1. MgCo4O8 (C2/m): HSE06 hybrid DFT computed least direct gap 2.57 eV
2. LuZn3GaO6 (R3m): HSE06 hybrid DFT computed least direct gap 3.29 eV, computed band gap with spin-orbit coupling 3.28 eV, computed least direct gap with spin-orbit coupling 3.28 eV
3. CsMo(SO4)2 (P-3): HSE06 hybrid DFT computed least direct gap 4.75 eV
4. RbHf2Br9 (P2/c): HSE06 hybrid DFT computed least direct gap 4.22 eV, computed band gap with spin-orbit coupling 3.98 eV, computed least direct gap with spin-orbit coupling 4.06 eV